{"compound": "Be2VO3F3", "space_group": "I212121", "method": "DFT-r2SCAN", "net spin moment [μB per atom]": 0.00}
{"compound": "tetragonal KIn2Sn2", "space_group": "I4/mmm, #139", "method": "DFT-r2SCAN", "net spin moment [μB per atom]": 0.00}
{"compound": "tetragonal HfZrAs", "space_group": "I4/mmm, #139", "method": "DFT-r2SCAN", "net spin moment [μB per atom]": 0.00}
{"compound": "BaAl2TeSe6", "space_group": "P1", "method": "DFT-PBE", "net spin moment [μB per atom]": 0.00}
{"compound": "tetragonal Li5SrPt", "space_group": "P4/mmm, #123", "method": "DFT-r2SCAN", "net spin moment [μB per atom]": 0.04}
{"compound": "Hf2TaN4", "space_group": "C2/m", "method": "DFT-r2SCAN", "net spin moment [μB per atom]": 0.00}
{"compound": "cubic potassium bismuthide", "method": "r²SCAN+rVV10", "net spin moment [μB per atom]": 0.00}
{"compound": "monoclinic Ba2N2Cl", "space_group": "C2/c, #15", "method": "r²SCAN+rVV10", "net spin moment [μB per atom]": 0.04}
{"compound": "tetragonal FeCoSi4", "space_group": "P4/mmm, #123", "method": "DFT-r2SCAN", "net spin moment [μB per atom]": 0.07}
{"compound": "pyrite-type rhodium diselenide", "method": "DFT-r2SCAN", "net spin moment [μB per atom]": 0.00}
{"compound": "cubic CeOs4P12", "space_group": "Im-3, #204", "method": "DFT-r2SCAN", "net spin moment [μB per atom]": 0.00}
{"compound": "LiSm", "space_group": "Pm-3m", "method": "DFT-r2SCAN", "remark": "4f moments left out", "net spin moment [μB per atom]": 0.20}